Calculated properties

HSE06-D3(BJ)//r2SCAN+rVV10 run on amorphous Si3N4 with 4.3 NH2 and 4.3 NH per nm², reaction N-H* + Hf(MeCp)2Me2 → N-Hf(MeCp)2Me* + CH4 (Hf(MeCp)2Me2 = dimethylbis(methylcyclopentadienyl)hafnium) at a full inhibitor layer of acetic acid (bound by AcOH + NH2* → C2H3O2* + NH3; 4.3 per nm²), less one molecule per cell,, 1.16 nm² cell (remark: not checked against measurements; its edge-sharing tetrahedra may be unusually reactive; one patch of a glass that a learned potential made; the slab has a lower form) finished: transition-state energy relative to the separated reactants = 0.95 eV, increase in TS energy caused by the inhibitor, relative to the uninhibited surface, each at its best site = 0.98 eV, reaction energy to the adsorbed products, relative to the separated reactants = -0.79 eV, net reaction energy with reactants and products at infinite separation = -0.59 eV
r2SCAN+rVV10 run on bare (110) face of tungsten, reaction Mo(PhEt)2 → C16H19Mo* + H* (by C-H scission; Mo(PhEt)2 = bis(ethylbenzene)molybdenum) at a full inhibitor layer of butanal (bound by butanal → C4H7O* + ½ H2; 4.0 per nm²), 1.48 nm² cell (remark: not checked against measurements) finished: transition-state energy relative to the separated reactants = 1.37 eV, surface reaction barrier starting from the adsorbed state = 2.18 eV, increase in TS energy caused by the inhibitor, relative to the uninhibited surface, each at its best site = 5.27 eV, reaction energy to the adsorbed products, relative to the separated reactants = 0.35 eV
r2SCAN+rVV10 run on amorphous SiO2 surface bearing 4.1 OH groups per nm², reaction O-H* + Ti(NMe2)4 → O-Ti(NMe2)3* + HNMe2 (Ti(NMe2)4 = tetrakis(dimethylamido)titanium), 1.45 nm² cell (remark: this method missed its lab check on barriers; a higher saddle may lie on the way; an unconfirmed saddle; one patch of a glass that a learned potential made; the saddle may be that of another motion; the slab has a lower form) finished: transition-state energy relative to the separated reactants = -1.36 eV, largest on-path barrier, referenced to a local minimum along the path = 0.00 eV
r2SCAN+rVV10 run on bare Ru(0001), reaction HfCp(NMe2)3 → Hf(C5H5)(NMe2)2* + NMe2* (HfCp(NMe2)3 = (cyclopentadienyl)tris(dimethylamido)hafnium) at a full inhibitor layer of CF3COOH (bound by CF3COOH → C2O2F3* + ½ H2; 6.3 per nm²), less one molecule per cell,, 1.57 nm² cell (remark: not checked against measurements; an unconfirmed saddle; the inhibitors move aside, over an unknown barrier) finished: transition-state energy relative to the separated reactants = 0.74 eV, increase in TS energy caused by the inhibitor, relative to the uninhibited surface, each at its best site = 3.22 eV